Computed values

compound	space group	system	measured	theory	remark	vacuum work function [eV]
Ti4Pd4Zn	#139	(001) facet, 5.7 Å film	-	DFT-PBEsol	-	4.1
RhNiP	#189	(10-10) facet, 15.3 Å film	-	DFT-HSE06	-	4.9
Sc3RhGaAl2Sn2	#38	(010) facet, 6.0 Å film	-	rev-vdW-DF2	-	3.9
Hf2CN	#141	(001) facet, 9.1 Å film	-	rev-vdW-DF2	-	3.1
PtAg2Cu3	#47	(110) facet, 6.6 Å film	-	r2SCAN+SOC	-	4.8
Ta4SnC2P	-	(11-20)-oriented slab, about 8 Å thick (on the ordered crystal's own axes), with Al for the outermost Sn	-	DFT-r2SCAN	-	4.1
Cu4Zn3Al2	P-3m1	(10-10) surface, 7.2 Å film	-	DFT (LDA)	doubtful: the cells may differ in a second way, such as a distortion that only some of them made, so their differences needn't come from the stated change	4.6
NiAuIn2	P-3m1	(10-10) surface, 14.4 Å film	-	DFT-PBEsol	-	4.0
Fe4Ir	-	(110)-oriented slab, about 9 Å thick ({310} on the underlying cubic axes), with Ru for the outermost Fe	-	DFT-PBEsol	-	4.5
NbW2Ge2Si4	I4mm	(110) surface, 4.6 Å film	-	DFT-PBEsol	-	4.5
Ca2Au6Sb	-	(10-10)-oriented slab, about 11 Å thick (on the ordered crystal's own axes)	-	rMS-RPBEl	-	3.6
Ti2NbMo3	#38	(010) facet, 6.5 Å film	-	DFT-PBEsol	-	4.5
Mn2Rh3Ge	-	(010)-oriented slab, about 13 Å thick (on the ordered crystal's own axes), with Re for the outermost Mn	-	DFT-PBEsol	doubtful	4.9
HfNb2MoC4	#12	(010) facet, 6.3 Å film	-	DFT-HSE06	-	3.9
Ti2MnTe6	#12	2D slab, 1 layer	-	DFT-HSE06	-	4.9
La2Pt2In	P4/mbm	(100) surface, 7.8 Å film	-	DFT-r2SCAN	-	2.6
Zr4TaN4	#87	(001) facet, 9.2 Å film	-	rev-vdW-DF2	-	3.3
Sc2RuCo	#225	(110) facet, 11.0 Å film	-	AM05	-	3.4
TaMo2Si6	#12	(100) facet, 17.8 Å film	-	r2SCAN+rVV10	-	5.0
YbCr2Si2	#139	(100) facet, 3.7 Å film	-	DFT-r2SCAN	doubtful	3.7
TaNi7As2	#139	(100) facet, 5.5 Å film	-	SOGGA	-	4.6
TiV2C2	R-3m	(11-20) surface, 7.3 Å film	-	DFT-PBEsol	-	3.7
TiZrTaSe6	-	cobalt substitutional on titanium in a sheet, 1 in 4	-	DFT-HSE06	-	5.1
SrCaPtAu	-	(110) film, about 8 Å thick, with Pd for the outermost Au	-	DFT (LDA)	doubtful: the k-mesh, or the interpolation on it, may be too coarse	2.7
MgScZnIn	#216	(110) facet, 21.6 Å film	-	DFT (LDA)	-	3.9
zirconium nitride chloride (ZrNCl)	-	carbon substitutional on nitrogen in a sheet, 1 in 8	-	optB88-vdW	doubtful	6.7
BaMgAuZn	R3m	(11-20) surface, 9.4 Å film	-	DFT-r2SCAN	-	3.1
BaSrPtSi	-	(11-20)-oriented slab, about 11 Å thick (on the ordered crystal's own axes), with La for the outermost Ba	-	DFT-HSE06	-	3.0
LaScNiS3	#11	(010) facet, 9.3 Å film	-	DFT-r2SCAN	-	4.1
NaCl-type indium arsenide	-	(110) facet, 12.0 Å film	InAs (F-43m): work function = 4.9 eV (single crystal, (110) face, n-type)	rMGGAC	doubtful: the run may have ended in a false, metastable or unconverged electronic or spin state	4.8
MoVS4	-	neutral sulfur vacancy (next to 1 Mo and 2 V) in a sheet, 36-atom cell	-	DFT-HSE06	-	5.9
Ti4FeRh	P4/mmm	(110) surface, 8.5 Å film	-	vdW-DF2	-	4.4